Simulation summary

| Crystal | Symmetry | System | Theory | Remark | Result |
|---|---|---|---|---|---|
| Ag₃Ge | Pmmn | - | WC | - | density of states within about 0.4 eV of the Fermi level 0.273 states/eV per atom |
| FeCoPb | P6₃/mmc | - | PET-OMat-S (machine-learned potential) | without LO-TO splitting | highest zone-center phonon 209 cm-1 |
| BaSrAgSb | F4̄3m | on the lattice of BaSrAgBi | HSE06 | doubtful | calculated smallest direct gap 0.928 eV |
| Pd₃NiAu₂ | P4/mmm | spins ferromagnetic | LDA | doubtful: it includes the strain energy of another functional's geometry | formation energy -0.01 eV/atom |
| TaNb₃As₂P₂ | C2 | +1.5% biaxial strain in the (001) plane | LDA | - | density of states within about 0.2 eV of the Fermi level 0.170 states/eV per atom |
| Pb₂ZrSnO₆ | P4/mmm | - | RPA@r²SCAN | - | formation energy -2.12 eV/atom |
| In₃Ag₂Co₂Sb₃ | P3m1 | -1.2% uniaxial strain along [1-100] | r²SCAN+SOC | - | density of states within about 0.2 eV of the Fermi level 0.500 states/eV per atom; energy relative to the unstrained cell 0.547 meV/atom; uniaxial stress, positive in tension -0.714 GPa |
| MgCd₂ZnTe₄ | R3m | -2.25% biaxial strain in the (0001) plane | r2SCAN | - | volume 32.2 Å³/atom |